DFT results

formula; case; theory; remark; result
amorphous InGaZnO4 with a low mass density of 4.75 g cm⁻³; "In atom (with a share of the trapped electrons; neighbours O at 2.13, 2.20, 2.25 and 2.26 Å; nearest metal Zn at 2.61 Å; 2.6 Å from the defect) at interstitial H (charge -1; as a hydroxyl; nearest metals Zn at 2.3 Å, Ga at 2.3 Å, In at 2.6 Å, In at 2.8 Å and In at 2.8 Å)"; r2SCAN ΔSCF; "not checked against measurements; a learned potential made the glass; it may ionize in a larger cell; metals trap two of the electrons, and in HSE06 such forms are almost never as stable as charge +1; includes a lasting rearrangement of the glass; without the cell's charged background, about 0.2 eV higher per unit of positive charge"; core-level In 3d binding-energy shift (relative to its element's mean in the defect-free film) -0.75 eV
In-Ga-O in the amorphous phase (In:Ga at. ratio 2:1); "In atom (neighbours O at 2.09, 2.12, 2.17, 2.18, 2.19 and 2.26 Å; nearest metal Ga at 2.87 Å; 2.56 Å from the defect) at interstitial H (charge +1; as a hydroxyl; nearest metals In at 2.6 Å, In at 2.6 Å, In at 2.9 Å, In at 3.2 Å and Ga at 3.4 Å)"; LAK ΔSCF on r2SCAN geometries; "not checked against measurements; a learned potential made the glass; without the cell's charged background, about 0.2 eV higher per unit of positive charge"; core-level In 3d binding-energy shift (relative to its element's mean in the defect-free film) -0.21 eV
a-InGaZnO (In:Ga:Zn = 1:1:2); "In atom (with a share of the trapped electrons; neighbours O at 2.13, 2.15, 2.19 and 2.31 Å; nearest metal Zn at 2.72 Å; 4.12 Å from the defect) at interstitial H (charge -1; as a hydroxyl; nearest metals Zn at 2.5 Å, In at 2.6 Å, Zn at 2.6 Å, Zn at 2.9 Å and Zn at 3.0 Å)"; r2SCAN ΔSCF; "not checked against measurements; a learned potential made the glass; it may ionize in a larger cell; metals trap two of the electrons, and in HSE06 such forms are almost never as stable as charge +1; includes a lasting rearrangement of the glass; without the cell's charged background, about 0.2 eV higher per unit of positive charge"; core-level In 3d binding-energy shift (relative to its element's mean in the defect-free film) -0.64 eV
amorphous In-Ga-Zn oxide (In:Ga:Zn = 2:1:1); "In atom (neighbours O at 2.03, 2.04, 2.14, 2.24 and 2.34 Å; nearest metal Ga at 3.03 Å), defect-free, quenched sample 6"; LAK ΔSCF on r2SCAN geometries; "not checked against measurements; a learned potential made the glass"; core-level In 3d binding-energy shift (relative to its element's mean in the defect-free film) -0.01 eV
a-InGaZnO (In:Ga:Zn = 5:1:3); "In atom (neighbours O at 2.11, 2.12, 2.13, 2.15 and 2.29 Å; nearest metal In at 3.18 Å), pristine structure from quench run 4"; r2SCAN ΔSCF; "not checked against measurements; a learned potential made the glass"; core-level In 3d binding-energy shift (relative to its element's mean in the defect-free film) 0.41 eV
In-Ga-O in the amorphous phase (In:Ga at. ratio 1:1); "In atom (neighbours O at 2.09, 2.14, 2.22, 2.22, 2.26 and 2.27 Å; nearest metal In at 3.26 Å), pristine structure from quench run 3"; LAK ΔSCF on r2SCAN geometries; "not checked against measurements; a learned potential made the glass"; core-level In 3d binding-energy shift (relative to its element's mean in the defect-free film) -0.21 eV
a-InGaZnO (In:Ga:Zn = 4:2:3); "In atom (neighbours O at 2.10, 2.16, 2.16, 2.27 and 2.36 Å; H at 1.84 Å; nearest metal Ga at 2.85 Å; 1.84 Å from the defect) at an O vacancy holding two H (charge 0; as two H on metals; the missing O was bonded to 3 In and 1 Zn; nearest metals Zn at 2.1 Å, In at 2.2 Å, In at 2.3 Å, In at 2.5 Å and Zn at 3.1 Å)"; HSE06 ΔSCF on r2SCAN geometries; "not checked against measurements; a learned potential made the glass"; core-level In 3d binding-energy shift (relative to its element's mean in the defect-free film) 0.12 eV
a-InGaZnO (In:Ga:Zn = 10:1:1); "In atom (neighbours O at 2.08, 2.11, 2.14, 2.14 and 2.20 Å; nearest metal In at 3.15 Å; 2.43 Å from the defect) at an O vacancy (charge +2; the missing O was bonded to 4 In; nearest metals In at 2.3 Å, In at 2.4 Å, In at 2.4 Å, In at 2.8 Å and In at 3.4 Å)"; LAK ΔSCF on r2SCAN geometries; "not checked against measurements; a learned potential made the glass; without the cell's charged background, about 0.2 eV higher per unit of positive charge"; core-level In 3d binding-energy shift (relative to its element's mean in the defect-free film) 0.33 eV
amorphous In-Ga-Zn oxide (In:Ga:Zn = 4:1:1); "In atom (neighbours O at 2.10, 2.12, 2.13, 2.15, 2.33 and 2.51 Å; nearest metal Ga at 3.09 Å; 3.2 Å from the defect) at interstitial H (charge +1; as a hydroxyl; nearest metals Ga at 2.4 Å, In at 2.6 Å, In at 2.6 Å, In at 2.9 Å and Ga at 3.2 Å)"; HSE06 ΔSCF on r2SCAN geometries; "not checked against measurements; a learned potential made the glass; without the cell's charged background, about 0.2 eV higher per unit of positive charge"; core-level In 3d binding-energy shift (relative to its element's mean in the defect-free film) 0.21 eV
c-indium oxide; Sc substitutional on In, charge 0, on the In site with 6 O at 2.13 to 2.23 Å, atom: In with 6 O at 2.13 to 2.24 Å, 3.4 Å from the defect; r2SCAN ΔSCF; such values missed their lab check, which had only other elements; "core-level In 3d binding-energy shift (relative to the same site in the perfect crystal) -0.02 eV; core-level In 3d binding-energy shift (relative to the mean over In's sites in the perfect crystal) -0.01 eV; initial-state part of the In 3d shift (relative to the same site in the perfect crystal) -0.02 eV; final-state (screening) part of the In 3d shift (relative to the same site in the perfect crystal) 0.00 eV"
a-HfO2-coated a-InGa3Zn2O8; "In atom (bonded to 4 O at 2.06 to 2.49 Å and 1 N at 2.17 Å; bonded to the added N; 6.0 Å into the amorphous InGa3Zn2O8 from the interface) at an O vacancy with added N (charge 0; spin moment 1 μB; 6.4 Å into the amorphous InGa3Zn2O8 from the interface) in a stack"; r2SCAN ΔSCF on HSE06 geometries; "atoms' shifts narrowly missed their lab check; one small model of the interface; the mean of any spin-split line"; core-level In 3d binding-energy shift (relative to the same atom without the defect) -0.21 eV
a-InGaZnO (In:Ga:Zn = 3:1:2); "In atom (neighbours O at 2.04, 2.05, 2.10, 2.21 and 2.30 Å; nearest metal In at 3.06 Å; 2.0 Å from the defect) at an O vacancy (charge +2; the missing O was bonded to 4 In; nearest metals In at 2.0 Å, In at 2.3 Å, In at 2.4 Å, In at 2.4 Å and Ga at 3.3 Å)"; LAK ΔSCF on r2SCAN geometries; "not checked against measurements; a learned potential made the glass; includes a lasting rearrangement of the glass; without the cell's charged background, about 0.2 eV higher per unit of positive charge"; core-level In 3d binding-energy shift (relative to its element's mean in the defect-free film) 0.37 eV
amorphous In-Ga-Zn oxide (In:Ga:Zn = 1:3:6); "In atom (neighbours O at 2.05, 2.13, 2.13, 2.17 and 2.19 Å; nearest metal Zn at 2.91 Å), defect-free, quenched sample 1"; LAK ΔSCF on r2SCAN geometries; "not checked against measurements; a learned potential made the glass"; core-level In 3d binding-energy shift (relative to its element's mean in the defect-free film) -0.10 eV
In-Zn-O in the amorphous phase (In:Zn at. ratio 1:2); metal with a share of the trapped electrons at an O vacancy (charge 0); r2SCAN ΔSCF; "not checked against measurements; a learned potential made the glass; some sites may ionize in a larger cell; some sites aren't minima in HSE06; some sites include a lasting rearrangement of the glass"; "core-level In 3d binding-energy shift (relative to its element's mean in the defect-free film, mean over 10 sites where that is In) -0.24 eV; core-level In 3d binding-energy shift (relative to its element's mean in the defect-free film, lowest of 10 sites where that is In) -0.64 eV; core-level In 3d binding-energy shift (relative to its element's mean in the defect-free film, highest of 10 sites where that is In) 0.26 eV; scatter (1σ) of the core-level In 3d binding-energy shift (over 10 sites where that is In) 0.34 eV; core-level In 3d binding-energy shift (relative to its element's mean in the defect-free film, mean over the 4 sites where it's bonded to 3 O) -0.06 eV; core-level In 3d binding-energy shift (relative to its element's mean in the defect-free film, mean over the 3 sites where it's bonded to 4 O) -0.22 eV"
In-Zn-O in the amorphous phase (In:Zn at. ratio 1:1); "In atom (with a share of the trapped electrons; neighbours O at 2.10, 2.27 and 2.35 Å; H at 2.28 Å; nearest metal In at 2.92 Å; 1.86 Å from the defect) at an O vacancy holding one H (charge -1; as H on metal; the missing O was bonded to 4 In; nearest metals In at 1.9 Å, In at 2.1 Å, In at 2.3 Å, In at 2.6 Å and Zn at 3.1 Å)"; HSE06 ΔSCF on r2SCAN geometries; "not checked against measurements; a learned potential made the glass; it may ionize in a larger cell; metals trap two of the electrons, and in HSE06 such forms are almost never as stable as charge +1; without the cell's charged background, about 0.2 eV higher per unit of positive charge"; core-level In 3d binding-energy shift (relative to its element's mean in the defect-free film) -0.41 eV
a-InGaZnO (In:Ga:Zn = 3:1:1); "In atom (neighbours O at 2.09, 2.14, 2.20 and 2.24 Å; H at 1.82 Å; nearest metal Ga at 3.17 Å; 1.82 Å from the defect) at an O vacancy holding two H (charge +2; as one H on metal and a hydroxyl; the missing O was bonded to 3 In; nearest metals In at 1.8 Å, In at 2.5 Å, In at 2.7 Å, Zn at 3.3 Å and In at 3.5 Å)"; r2SCAN ΔSCF; "not checked against measurements; a learned potential made the glass; without the cell's charged background, about 0.2 eV higher per unit of positive charge"; core-level In 3d binding-energy shift (relative to its element's mean in the defect-free film) 0.18 eV